Task: estimate the r2SCAN result for a neutral O vacancy in Sr2Cu2O5 (space group Pbam) (site 4h at 0.01 0.73 0.5, O-rich).
Answer: formation energy before relaxation 1.36 eV

Q: What does r²SCAN with HSE06 band edges give for a Se antisite on the P site in Al₃CuP₂Se₂ (space group P4̄m2, No. 115)?
A: The E(0/+) - E_VBM is 1.83 eV and the donor ionization energy (0/+) is 0.08 eV.